{"compound": "zirconium diboride (ZrB₂)", "space_group": "P6/mmm", "system": "Rh atom occupying a Zr lattice site (RhZr)", "method": "r2SCAN meta-GGA", "Rh Bader charge [e]": -0.14, "μ(Rh) [Bohr magnetons]": 0, "V_rel [Å^3]": -1.2, "shortest rhodium-boron distance [Å]": 2.26}
{"compound": "clean Rh(111)", "system": "surface Rh atom (bonded to 9 Rh, and to Mo of the adsorbate; 0.1 Å below the adsorbate-free surface's top heavy atom) beside intact adsorbed MoCl5, surface coverage 1.01 nm⁻²", "method": "r2SCAN on r2SCAN+rVV10 geometries", "remark": "includes a rearrangement of the slab", "Rh Bader charge (ground state) [e]": -0.10, "Bader charge of Rh with the core hole (hole charge included) [e]": -0.20}